When Cl_C–P_C in 4H-SiC (4H polytype, charge -1, spin 1/2, on the hexagonal site of C and the quasi-cubic site of C, about C1 symmetry, nucleus: C with 4 Si at 1.87 to 1.89 Å, 4.42 Å from the atom with the most spin) is calculated with PBEsol on HSE06 geometries (remark: probably depends on the cell's size), the isotropic ¹³C hyperfine coupling a is 21.8 MHz, the axial ¹³C hyperfine coupling b (A∥ = a + 2b) is 1.19 MHz and the net spin on the atom (in its Voronoi cell) is 0.013 electrons.